DFT results

1. SiCl3OCH3 on Si-terminated TaSi2(10-12): optB88-vdW//rev-vdW-DF2 (remark: the same calculation in rev-vdW-DF2 missed its lab check on binding energies) ΔG_ads (harmonic approximation, 200 °C, 10 Pa) 0.65 eV, ΔG_ads (harmonic approximation, 300 °C, 10 Pa) 0.91 eV, ΔG_ads (harmonic approximation, 400 °C, 10 Pa) 1.16 eV
2. O vacancy with added H near the amorphous SiO2/amorphous InGaZnO4 interface (model 2), 3.2 Å into the amorphous InGaZnO4 from interface 1: HSE06 (remark: one site in one model; shallow levels aren't counted; the passivant doesn't stay bonded at the defect; includes a wider rearrangement of the stack) q for E_VBM ≤ EF ≤ E_CBM in a-InGaZnO4 3 e